Calculated properties

r2SCAN+rVV10 run on potassium iodide (KI) [Fm-3m, No. 225], (110)-oriented surface finished: surface energy = 0.24 J/m²; vs observed: KI (Fm-3m): surface energy = 0.139 J/m² ((001) face, extrapolated to 0 K, cleavage or contact angle)
DFT-PBEsol run on CdSn3P8 [R-3], (10-11) surface finished: surface energy = 0.50 J/m²
DFT-r2SCAN run on YRh3C(111) surface [Pm-3m, No. 221] finished: surface energy = 1.86 J/m²
DFT-r2SCAN run on pyrochlore Ho2Zr2O7(110) surface finished: surface energy = 1.32 J/m²
DFT-r2SCAN run on TaNiB2(100) surface [Pnma, No. 62], spin-unpolarized finished: surface energy = 3.19 J/m²
DFT-r2SCAN run on LaCuGe2(111) surface [Cmcm, No. 63] finished: surface energy = 1.01 J/m²
DFT-r2SCAN run on WNiB2 [Pmma], (013) surface, no spin finished: surface energy = 2.57 J/m²
DFT-r2SCAN run on γ-magnesium hydride(110) surface finished: surface energy = 0.65 J/m²
r2SCAN+U run on NiMnF6(0001) surface [R-3, No. 148] finished: surface energy = 0.61 J/m²
DFT-r2SCAN run on LaAuCd(11-21) surface [P-62m, No. 189] finished: surface energy = 0.90 J/m²
DFT-r2SCAN run on beryllium telluride (BeTe) [P63mc, No. 186], (21-30)-oriented surface finished: surface energy = 0.46 J/m²
DFT-r2SCAN run on palladium(II) oxychloride (Pd2OCl2) [I41/amd, No. 141], (112)-oriented surface finished: surface energy = 0.60 J/m²
DFT-r2SCAN run on TaNiAs2 [Pnma], (100) surface, no spin finished: surface energy = 0.92 J/m²
DFT-r2SCAN run on HoTiTaO6 [Pna21], (211) surface finished: surface energy = 1.41 J/m²
DFT-r2SCAN run on NaSn2P2(0001) surface [R-3m, No. 166] finished: surface energy = 0.54 J/m²
DFT-r2SCAN run on Ba2HoTaO6 [I4/m], (121) surface finished: surface energy = 1.40 J/m²
DFT-r2SCAN run on Nb6GeSb [Pm-3], (110) surface finished: surface energy = 2.02 J/m²
DFT-PBEsol run on ScCuCd [P-62m], (30-31) surface finished: surface energy = 1.39 J/m²
DFT-r2SCAN run on weberite-type La3TaO7(110) surface finished: surface energy = 1.01 J/m²
DFT-r2SCAN run on zinc-blende GaP [F-43m], (331) surface (remark: may be polar) finished: surface energy = 1.23 J/m²; vs observed: GaP (zinc-blende, F-43m): surface energy = 1.9 J/m² ((110) face)
DFT-r2SCAN run on strontium hydride (SrH2) [Fm-3m, No. 225], (110)-oriented surface finished: surface energy = 0.48 J/m²
r2SCAN+rVV10 run on rock-salt potassium chloride(210) surface finished: surface energy = 0.31 J/m²; vs observed: KCl (Fm-3m): surface energy = 0.11 J/m² (298 K)
DFT-r2SCAN run on HoScO3 [Pnma], (112) surface finished: surface energy = 1.36 J/m²
DFT-r2SCAN run on Hg2Cd [I4/mmm], (310) surface finished: surface energy = 0.37 J/m²
DFT-PBEsol run on PrPd5Zn2 [I4/mmm], (100) surface finished: surface energy = 1.50 J/m²
DFT-PBEsol run on WNiIr2(010) surface [Cmcm, No. 63], spin-unpolarized finished: surface energy = 2.64 J/m²
DFT-r2SCAN run on La3Mg2Ag3Cd [Amm2], (131) surface, another cut finished: surface energy = 0.90 J/m²
DFT-r2SCAN run on Ho2ScTaO7(101) surface [Imma, No. 74] finished: surface energy = 1.06 J/m²
DFT-PBEsol run on Li9Nb3Cd2(001) surface [P4/mmm, No. 123] finished: surface energy = 0.50 J/m²
DFT-r2SCAN run on hexagonal La2O3 [P-3m1], (01-11) surface finished: surface energy = 0.76 J/m²
DFT-r2SCAN run on PrPd2Si2(103) surface [I4/mmm, No. 139] finished: surface energy = 1.27 J/m²
DFT-PBEsol run on Nb12AlSiSb2 [Fm-3], (321) surface finished: surface energy = 2.32 J/m²